Q: What does DFT (r2SCAN) give for orthorhombic Pd3Nb13 (space group Amm2, #38)?
A: The formation enthalpy is -0.11 eV per atom.